Simulation summary

At the LDA+U level, orthorhombic Fe2OF3 (Cmcm, No. 63) (+0.5% biaxial strain in the (001) plane) (remark: not the ground state) shows a computed band gap of 0.00 eV.
At the PBE+U level, orthorhombic strontium iron molybdenum oxide Sr4FeMoO8 (Cmmm, No. 65) shows a max. atomic spin moment ms of 4.280 μ_B.
According to rVV10, monoclinic Si2CGe (Cm, No. 8) (-1.5% biaxial strain in the (001) plane, other dimensions held) (remark: doubtful) has an E_strain of 3.573 meV atom⁻¹.
According to r2SCAN meta-GGA, tetragonal calcium silver cobalt arsenide CaAgCoAs2 (I-4m2, No. 119) (-1.5% biaxial strain in the (001) plane) has an electronic density of states near the Fermi level (within about 0.4 eV) of 0.472 states/eV per atom and a max. atomic spin moment ms of 1.767 μ_B.
At the GGA-PBEsol level, tetragonal HfGeO4 (P-42_1m, No. 113) shows a direction-averaged hole mass mh (harmonic mean) of 1.873 m0.
According to PBE+D3(BJ), trigonal Ag2Ga2SSe3 (P3m1, No. 156) has a formation enthalpy of -0.04 eV atom⁻¹.
At the r2SCAN+rVV10 level, Ge2BiInS5 (P3m1) shows a formation enthalpy of -0.44 eV atom⁻¹.
According to DFT-LDA, monoclinic iron cobalt boride Fe5Co3B4 (Cm, No. 8) (-2.4% biaxial strain in the (010) plane) has a computed band gap of 0.00 eV.
At the r2SCAN meta-GGA level, a sheet of TiBr3 (+0.75% uniaxial strain along a shortest lattice vector) shows a max. atomic spin moment ms of 0.872 μ_B.
According to r2SCAN meta-GGA, orthorhombic Ga2BP3 (Imm2, No. 44) (at 20 GPa) (remark: doubtful) has a me* of 0.31 m0.
At the SevenNet-l3i5 (machine-learned potential) level, cubic cesium tin fluoride CsSnF3 (Pm-3m, No. 221) shows a formation enthalpy of -2.52 eV atom⁻¹.
According to GGA-PBEsol, tetragonal magnesium boride Mg2B (P4_2/mnm, No. 136) has an electronic density of states near the Fermi level (within about 0.2 eV) of 0.350 states/eV per atom.
According to PET-OMAD-S (machine-learned potential), monoclinic SnSiGe2 (Cm, No. 8) (-3% biaxial strain in the (100) plane) has a volume of 23.7 Å^3/atom.
At the GFN1-xTB (tight binding) level, rhombohedral indium aluminum phosphide In3Al2P5 (R3m, No. 160) shows a shear modulus (VRH average) of 27.87 GPa, a Hill Young's modulus EH of 73.52 GPa, a C11 of 109.0 GPa, a C12 of 50.41 GPa, a C13 of 43.32 GPa and a C33 of 118.0 GPa.
According to GGA-PBE, a nanosheet of TlGaSSe has a computed smallest valence-to-conduction band gap at the same k-point of 0.557 eV.
At the DFT-LDA level, trigonal B6PSb5 (P3m1, No. 156) shows a B0 of 117 GPa.